| crystal | space group | method | formation energy per atom [eV per atom] | observed |
|---|---|---|---|---|
| Zr2CN | Pmmn | r2SCAN+SOC | -1.56 | - |
| Pb2Cd3STe4 | #160 | rMS-RPBEl | -0.36 | - |
| fluorite-type tin dioxide | #225 | r2SCAN meta-GGA | -1.59 | SnO2 (tetragonal, P42/mnm): formation enthalpy = -577.6 kJ/mol (298.15 K) |
| Al5NPAs3 | #8 | r2SCAN meta-GGA | -0.69 | - |